Formula & Case & Functional & Wiberg bond order from Cu to the ligand's amine N & Lowest Wiberg bond order from Cu to water & Highest Wiberg bond order from Cu to water \\
\hline
aqueous [Cu(NH2OH)(H2O)3]⁺ ion & roughly seesaw, singlet, ligand bound by 1 amine N, protonated at O on N; ligand, in any protonation state: hydroxylamine & ωB97M-V/SMD//B3LYP-D4 with no outer waters & 0.25 & 0.04 & 0.16 \\